{"formula": "In2Ga5AlP8", "sg": "P3m1", "xc": "GGA-PBEsol", "lattice constant a [Å]": 3.910, "lattice constant c [Å]": 25.87, "density [g/cm³]": 4.136, "mean distance to the nearest neighbour [Å]": 2.387, "shortest distance from P to its first shell of neighbours [Å]": 2.350, "longest distance from P to its first shell of neighbours [Å]": 2.540}
{"formula": "2H delafossite CuGaO2", "case": "biaxial ε∥ = +2%, (0001) plane", "xc": "GGA-PBEsol", "lattice constant a [Å]": 3.030, "lattice constant c [Å]": 11.31, "density [g/cm³]": 6.106, "mean distance to the nearest neighbour [Å]": 1.880, "shortest distance from O to its first shell of neighbours [Å]": 1.837, "longest distance from O to its first shell of neighbours [Å]": 2.010, "expt.": "unstrained CuGaO2 (R-3m): density = 6.034 g/cm³ (X-ray)"}
{"formula": "Ga8Se5S3", "sg": "P3m1, No. 156", "xc": "PBE+D3(BJ)", "lattice constant a [Å]": 3.706, "lattice constant c [Å]": 31.37, "density [g/cm³]": 4.667, "mean distance to the nearest neighbour [Å]": 2.421}
{"formula": "Cd5PbSe6", "sg": "P-3m1, No. 164", "xc": "GGA-PBEsol", "lattice constant a [Å]": 4.024, "lattice constant c [Å]": 19.75, "density [g/cm³]": 7.452, "mean distance to the nearest neighbour [Å]": 2.825}
{"formula": "Au6CdZrSe6", "sg": "R3, No. 146", "case": "biaxial ε∥ = +1.5%, (0001) plane", "xc": "GGA-PBEsol", "lattice constant a [Å]": 7.820, "density [g/cm³]": 8.954, "mean distance to the nearest neighbour [Å]": 2.521, "shortest distance from Cd to its first shell of neighbours [Å]": 2.631, "longest distance from Cd to its first shell of neighbours [Å]": 2.631}
{"formula": "TaWSSe3", "sg": "Pm, No. 6", "case": "uniaxial [100] strain of -1.5%", "xc": "r²SCAN+D3(BJ)", "lattice constant a [Å]": 5.713, "lattice constant b [Å]": 3.354, "lattice constant c [Å]": 12.87, "density [g/cm³]": 8.538, "mean distance to the nearest neighbour [Å]": 2.486, "shortest distance from W to its first shell of neighbours [Å]": 2.407}
{"formula": "CdZnSeTe", "sg": "P3m1", "xc": "GGA-PBE", "lattice constant a [Å]": 4.361, "lattice constant c [Å]": 7.150, "density [g/cm³]": 5.419, "mean distance to the nearest neighbour [Å]": 2.582, "shortest distance from Te to its first shell of neighbours [Å]": 2.673, "longest distance from Te to its first shell of neighbours [Å]": 2.848}
{"formula": "RbC8", "sg": "P6/mmm, No. 191", "case": "uniaxial [0001] strain of -1%", "xc": "DFT-LDA", "lattice constant a [Å]": 4.934, "lattice constant c [Å]": 5.454, "density [g/cm³]": 2.621, "mean distance to the nearest neighbour [Å]": 1.608, "shortest distance from C to its first shell of neighbours [Å]": 1.424, "longest distance from C to its first shell of neighbours [Å]": 1.425}